Simulation summary

Formula; Space group; System; Functional; Density of states N(E) averaged over approximately EF ± 0.2 eV [states/eV per atom]; ΔE vs. the undeformed cell [meV/atom]; Mean in-plane stress (negative in compression) [GPa]
Ag7Cu; P4/mmm, tetragonal; ε_biax = -2% in the (110) plane; GGA-PBEsol; 0.272; 6.668; -3.381